| Compound | Case | Method | Remark | Result |
|---|---|---|---|---|
| an O vacancy with added N near the interface of amorphous Al2O3 on ZnO(11-20) | 0.5 Å into the ZnO from interface 1 | HISS | one site in one model; the defect moves or rebonds away from this site; an unsure charge correction; its depth differs with its charge; not checked against measurements | Eb vs. free N atom (EF = EV of ZnO, positive when bound) 6.20 eV |
| V_O + N near the interface of a-HfO2 on a-InGa3Zn2O8 | 1.4 Å into the amorphous InGa3Zn2O8 from interface 1 | DFT (r2SCAN) | one site in one model; includes a wider rearrangement of the stack; not checked against measurements | energy gain on capture of a free N atom (positive if bound) without change of the charge state +1 3.97 eV; energy gain on capture of a free N atom (positive if bound) without change of the charge state 0 3.05 eV |
| V_O + N near the interface of a-HfO2 on a-SiO2 | 2.0 Å into the amorphous HfO2 from interface 1 | HISS | one site in one model; the defect moves or rebonds away from this site; a lower structure may be missing; the passivant doesn't stay bonded at the defect; an unsure charge correction; not checked against measurements | binding energy with respect to atomic N (positive = exothermic binding) at EF = EV of amorphous HfO2 5.79 eV |